Computed values

scalar-relativistic LDA gives a pair of neutral Al and Fe atoms in vacuum (pair energy minus the sum of the isolated-atom energies, lowest state found) (remark: not checked against measurements) an interatomic potential energy U(r) at r = 1 Å of 52.61 eV, an interatomic potential energy U(r) at r = 1.1 Å of 32.00 eV, an interatomic potential energy U(r) at r = 1.2 Å of 19.62 eV, an interatomic potential energy U(r) at r = 1.3 Å of 11.82 eV, an interatomic potential energy U(r) at r = 1.4 Å of 7.164 eV and an interatomic potential energy U(r) at r = 1.5 Å of 3.604 eV. ωB97M-V//r2SCAN+rVV10 predicts that O2 on fluorinated β-Ga2O3(010) (2.9 terminal F and 8.7 bridging F per nm²) (molecular adsorbate, areal density 0.73 nm⁻²) (remark: not checked against measurements; the surface is metastable, as it has a lower form) has an adsorption energy E_ads (negative = exothermic) of -0.27 eV. rev-vdW-DF2 predicts that the surface reaction Ti(CH2)Cl3_ads → TiCl3_ads + CH2_ads at the N/Ti-terminated (100) surface of TiN (remark: an earlier saddle may be higher) has a dTS(Ti-C), breaking bond of 3.60 angstrom, a ν_imag of the transition state (magnitude, slab frozen) of 388 1/cm, a q_ads(TS), net Bader charge of -0.50 e and an E_ZPE(TS) − E_ZPE(IS) of 0.02 eV. r2SCAN+rVV10 gives a shorted capacitor of polar (Pca21) Hf0.5Zr0.5O2 (001) between W(110) electrodes (8 cation planes thick, ordered alloy, bcc W strained to fit the film, abrupt single-domain model, polarization counted from cubic fluorite, with Ti in place of all the outermost cations at its top interface, polarized toward the top interface) (remark: not checked against measurements) a Pz(mid-film structure) − Pz(cubic fluorite) at zero field of 59.7 μC cm⁻², a mid-film electric displacement of 60.5 μC cm⁻², a relative change in out-of-plane lattice spacing from bulk to film center at the same in-plane lattice of -0.4 % and an average out-of-plane polar off-centering of cations relative to anions in the bulk of 0.29 angstrom. hybrid DFT (HSE06) gives carbon replacing nitrogen (CN) in InN (remark: this charge state isn't settled) a d_min(C–In), q = +1 of 2.20 angstrom and an off-centre displacement of the C atom at charge +1 of 0.05 angstrom. DFT (r2SCAN) gives In and Y co-doped wurtzite AlN (4.17% and 4.17% of cation sites, respectively) (no applied stress, one SQS realization with cell contents Al44In2Y2N48) a basal-plane static dielectric constant at fixed strain of 8.29 and an ε∥(0) for E ∥ c at fixed strain of 9.84. r2SCAN-D4//ωB97X-D3(BJ) gives the gas-phase ion-pair formation e⁻ + As(OEt)2 → As(OEt)⁻ + OEt⁺ (rearranged) + e⁻ (remark: not checked against measurements) a thermochemical onset at 0 K of 8.43 eV. DFT (r2SCAN) gives wurtzite AlN with Sc on 25% of the cation sites, with the dopants filling whole columns along c (stress-free, Al36Sc12N48 cell) a longitudinal wave velocity along the c axis at constant electric displacement of 9.56 km/s. PW6B95-D3(BJ)//ωB97X-D3(BJ) gives the gas-phase reaction Si(CH3)3(OCH3) + Si(OCH3)(OSiH3)3 → Si(CH3)3(OSi(OSiH3)3) + CH3OCH3 (second reactant: a molecular model of a methoxy group; surface modeled: silica) (remark: not checked against measurements) a H(TS) − H(separated reactants) at 298 K on the singlet (S = 0) surface of 292.1 kJ/mol. DFT-LDA predicts that monoclinic (P21/c) ZrO2 with Al on 6.25% of the cation sites, compensating vacancies on 1.56% of the O sites and uncompensated vacancies on 3.12% of the O sites (stress-free, one quasi-random Zr30Al2O61 cell) (remark: not checked against measurements) has a minimum pseudocubic lattice parameter of 5.069 angstrom, an intermediate pseudocubic lattice parameter of 5.148 angstrom and a longest edge of the pseudocubic cell of 5.209 angstrom. LAK on r2SCAN geometries predicts that an H atom (of a hydroxyl; nearest O at 0.967 and 2.32 Å; its O has In at 2.22 Å (which has 6 O), In at 2.24 Å (3 O), Zn at 2.24 Å (5 O)) at interstitial H (charge -1; as a hydroxyl; nearest metals Zn at 2.5 Å, In at 2.5 Å, In at 2.7 Å, Zn at 2.7 Å and Zn at 2.8 Å) in a-InGaZnO4 (cooling rate 270 K/ps) (remark: such values missed their lab check, which had only other elements; a learned potential made the glass; the structure isn't a minimum in HSE06; it may ionize in a larger cell; metals trap two of the electrons, and in HSE06 such forms are almost never as stable as charge +1; includes a lasting rearrangement of the glass) has a ²H quadrupole coupling constant C_Q of 0.297 MHz and a quadrupole asymmetry parameter η of 0.04. B3LYP-D4/C-PCM predicts that the second intermediate in the aqueous cleavage of the Si-N bond of Si(NH2)3-NHSiH3 (a cluster model of silicon nitride) by F⁻ (3 further explicit waters, etchant at 1 mol/L, associative path; at this point: adduct) has a silicon–nitrogen separation along the bond to the leaving group of 2.051 angstrom, a Si-F bond length (entering group) of 1.728 angstrom and an angle between the newly formed bond and the leaving-group bond of 179 °. DFT-LDA predicts that Pca21-phase HfO2 with tin on 6.25% of its cation sites and charge-uncompensated vacancies on 3.12% of its O sites (no applied stress, one SQS realization with cell contents Hf30Sn2O62) (remark: not checked against measurements) has a direction-averaged clamped-strain static permittivity of 22.3, an average ion-clamped dielectric constant ε∞ of 5.38, a clamped static relative permittivity along a (long axis) of 20.3, a static dielectric constant along b at fixed strain of 23.9 and a static dielectric tensor component ε33 at fixed strain, with 3 along the polar axis c of 22.6. r2SCAN on r2SCAN+rVV10 geometries gives adsorbed atomic H on uncovered (110) face of tungsten (coverage 0.88 × 10¹⁴ cm⁻²) a work function after adsorption of 4.88 eV. ωB97M-V//PBE0-D3(BJ) gives the gas-phase reaction [In(SiMe3)3]2 → 2 In(SiMe3)3 (remark: not checked against measurements) a dissociation enthalpy ΔH at 298 K of 101.1 kJ/mol, a G(products) − G(reactants) at 298 K and 1 bar of 9 kJ/mol, a G(products) − G(reactants) at 500 K and 1 bar of -53 kJ/mol and a G(products) − G(reactants) at 700 K and 1 bar of -114 kJ/mol. scalar-relativistic CCSD(T) predicts that a pair of neutral He and Au atoms in vacuum (pair energy minus the sum of the isolated-atom energies, lowest state found) (remark: not checked against measurements) has an interatomic potential energy U(r) at r = 0.35 Å of 716.3 eV, an interatomic potential energy U(r) at r = 0.4 Å of 504.9 eV, an interatomic potential energy U(r) at r = 0.45 Å of 362.3 eV, an interatomic potential energy U(r) at r = 0.5 Å of 264.3 eV, an interatomic potential energy U(r) at r = 0.6 Å of 147.0 eV and an interatomic potential energy U(r) at r = 0.7 Å of 85.86 eV. HSE06-D3//r2SCAN+rVV10 predicts that clean MgO(100) with adsorbed H2O2 (molecular adsorbate, areal density 0.71 nm⁻²) has an adsorption energy E_ads (negative = exothermic) of -1.02 eV. rev-vdW-DF2 predicts that cyclo[CCHCHCHCHCH] adsorbed on Si-terminated C54-TiSi2(111) precovered with 18.4 Si per nm² (surface cell area 1.36 nm²) (remark: this method missed its lab check on clean surfaces; the surface itself rearranges; the layer rearranges into a lower form than its reference; an adsorbed state may be short-lived; the layer is metastable) has a formation energy referenced to gas-phase CH4 and H2 of 5.28 eV and a ΔΔE_ads vs. clean surface (positive = weaker binding) of -0.85 eV. ωB97M-V//ωB97X-D3(BJ) predicts that gaseous CuCl(OH) (name: chloro(hydroxo)copper) (remark: a ground state's spin is unsure) has a ΔE for cation relaxation from the neutral equilibrium structure of -0.03 eV. PBEsol at r2SCAN's lattice predicts that the complex formed by carbon replacing silicon and interstitial oxygen (C_Si–O_i) in low quartz (O2Si) (q = +1, point group C1) has a ⟨d(C–O)⟩ over 3 O neighbors of the defect C of 1.290 angstrom and a length of the defect's O-O bond of 1.335 angstrom. PW6B95-D3(BJ)//ωB97X-D3(BJ) gives Zn(CH3)2 + SiF2 → Zn(SiF2CH3)(CH3) (insertion, gas phase) an enthalpy of reaction at 298 K of -166.1 kJ/mol. DD-PBE0 on r2SCAN+rVV10 geometries gives anatase-phase TiO2 in which zirconium replaces 5 of the titanium atoms in 8 formula units (single SQS, zero stress, space group P2) (remark: not checked against measurements) a calculated E_gap of 4.6 eV. HSE06 on r2SCAN geometries predicts that an O atom (bonded to 1 In, 2 Ga and 1 Zn at 1.90 to 2.28 Å) in amorphous mixed oxide of indium, gallium and zinc in the atomic proportions 4:2:3 (melt-quench model no. 1, without defects) (remark: such values missed their lab check; a learned potential made the glass) has a ¹⁷O NMR quadrupolar coupling parameter C_Q of 1.99 MHz. DD-RSH-CAM gives Ir on Ge's site in GeSi3 (space group P-4m2) (an ordered alloy) a d_min(Ir–Si), q = +1 of 2.30 angstrom, an off-centre displacement of the Ir atom at charge +1 of 0.05 angstrom, a d_min(Ir–Si), q = -1 of 2.28 angstrom and an off-centre displacement of the Ir atom at charge -1 of 0.07 angstrom.